Calculated properties

Crystal	Case	Theory	ΔH_sol(Pt on Mo site) [eV]	E_sol(Pt_Mo) at the solubility limit [eV]	ΔV per Pt-for-Mo substitution [Å^3]	Pt–vacancy binding energy for Pt on the Mo site [eV]
bcc Mo	dilute Pt dopant	r2SCAN meta-GGA	0.35	1.05	-0.3	0.60